Calculated properties

crystal	space group	system	expt.	theory	remark	result
Ta8Na2C9	R-3m, No. 166	-	-	DFT (r2SCAN)	-	density 11.19 g/cm³; energy above competing phases 119 meV/atom; cohesive energy 7.53 eV/atom; states at Fermi level 0.25 per eV per atom
Ce3Ge2Si	Cmcm	-	-	DFT (r2SCAN)	-	density 6.49 g/cm³; energy above competing phases 21 meV/atom; cohesive energy 4.87 eV/atom; states at Fermi level 0.69 per eV per atom
MoTi7Lu15LiO40	P1, No. 1	-	-	DFT (r2SCAN)	-	formation energy -3.49 eV/atom
B3AsP2	Cmc21, No. 36	gap: HSE06, wavelength: 589, thickness: 500	-	r²SCAN with independent particles and HSE06's gap	-	spread of the onset of absorption between polarisations 0.36 eV; absorption coefficient at 589 nm 0.07 per μm; limiting solar efficiency of a film 500 nm thick 2.6 %; electronic permittivity by independent particles 8.47
HgSO3F2	P21/c, No. 14	-	-	HSE06+D3	-	volume 13.3 Å³/atom
V10Mg11O21	P-3m1, No. 164	(0001)-oriented surface	-	DFT (r2SCAN)	may be polar	surface energy 2.11 J/m2
La4Na4Cs8H8OF14	Pmm2, No. 25	-	-	r²SCAN+U ΔSCF, scaled to measurement	-	estimated energy of Ce³⁺'s lowest 4f-5d absorption 1.91 eV
B2SO6	C2/m	-	-	r²SCAN+rVV10	-	volume 13.4 Å³/atom
FeYGe2	P21/m, No. 11	non-spin-polarized	-	DFT (r2SCAN)	-	density 6.82 g/cm³; cohesive energy 4.57 eV/atom; states at Fermi level 0.348 per eV per atom
AlZnPd2	Fm-3m, No. 225	-	-	DFT (r2SCAN)	-	volume 14.1 Å³/atom
Cu7Si6O18	R3, No. 146	-	-	DFT (r2SCAN)	-	volume 15.3 Å³/atom
CuAg7P8N16	P-4, No. 81	-	-	r²SCANh	-	computed band gap with spin-orbit coupling 2.76 eV; density 6.19 g/cm³; energy above competing phases 105 meV/atom
Be2HfZrTe2	P21/m	-	-	r²SCAN+rVV10	-	shear modulus 40 GPa; Young's modulus 95 GPa
CdMg2As2	Ibca, No. 73	-	-	DFT (r2SCAN)	-	formation energy -0.58 eV/atom
TaKSe2	P63/mmc, No. 194	-	-	G0W0 with spin-orbit coupling	-	computed band gap 1.09 eV
PtLa2Sb2	I-42d, No. 122	(100)-oriented surface	-	r²SCAN+rVV10	-	work function 3.76 eV
La3NTe	Pnma, No. 62	-	-	DFT-PBEsol	the magnetic order is undecided	net magnetic moment 0.08 μB/atom
Al3Be2As3Te2	R3m, No. 160	-	-	DFT (r2SCAN)	-	formation energy -0.54 eV/atom
Tl2Ba21F48	Cmmm	-	-	DFT (r2SCAN)	-	formation energy -3.92 eV/atom
GaPt2P	Pmn21, No. 31	-	-	DFT (r2SCAN)	-	density 13.01 g/cm³; energy above competing phases 138 meV/atom; cohesive energy 4.95 eV/atom; states at Fermi level 0.25 per eV per atom
GdBiV5O18P	P1, No. 1	-	-	DFT (r2SCAN)	-	shear modulus 18 GPa; Young's modulus 44 GPa
RhTc2O6	P-31m	-	-	DFT (r2SCAN)	-	net magnetic moment 0.00 μB/atom
yttrium orthoscandate	R-3, No. 148	-	YScO3 (amorphous): band gap 6.0 eV (film)	hybrid DFT (HSE06)	-	computed band gap 6.21 eV
In12Sr8BaSe15	P31m, No. 157	-	-	r²SCAN+rVV10	-	shear modulus 23 GPa; Young's modulus 57 GPa
Li4Cu6Mg2As4S13	I-42m	Ni on Cu's site	-	r²SCAN, against HSE06's band edges	-	defect's donor level, below the conduction-band bottom 1.93 eV; defect's acceptor level, above the valence-band top 1.66 eV; defect's deepest level, from the nearer band edge 0.87 eV; peak energy of the acceptor's emission 1.28 eV; defect's classical barrier to capture 1.07 eV
SnMgCs2Se2S2	P21212, No. 18	-	-	a learned potential, on slabs that it relaxed and DFT didn't	-	mean surface energy of the equilibrium shape, from slabs that a learned potential relaxed and DFT didn't 0.36 J/m²; share of the equilibrium shape on its main form of face, from slabs that a learned potential relaxed and DFT didn't 31 %; flatness of the equilibrium shape, from slabs that a learned potential relaxed and DFT didn't 1.05; elongation of the equilibrium shape, from slabs that a learned potential relaxed and DFT didn't 1.59; sphericity of the equilibrium shape, from slabs that a learned potential relaxed and DFT didn't 0.86
Pd2Ru5	R-3m, No. 166	-	-	DFT (r2SCAN)	-	density 12.24 g/cm³; energy above competing phases 48 meV/atom; cohesive energy 5.62 eV/atom; states at Fermi level 0.83 per eV per atom
LiSiO4H3	Pc, No. 7	(11-2)-oriented surface	-	r²SCAN+D4	-	surface energy 0.46 J/m2
Zn11Mg3O14	Cm, No. 8	-	-	r²SCAN+rVV10	-	shear modulus 42 GPa; Young's modulus 115 GPa
Rb2Mg2W3O12	P213	-	-	DFT (r2SCAN)	-	net magnetic moment 0.00 μB/atom
Pt12Th	Immm, No. 71	(101)-oriented surface	-	DFT (r2SCAN)	-	surface energy 1.48 J/m2
Ca9CdO10	Cmmm	gap: HSE06, wavelength: 589, thickness: 500	-	r²SCAN with independent particles and HSE06's gap	-	spread of the onset of absorption between polarisations 0.00 eV; absorption coefficient at 589 nm 0.00 per μm; limiting solar efficiency of a film 500 nm thick 0.0 %; electronic permittivity by independent particles 3.49; Abbe number 35.1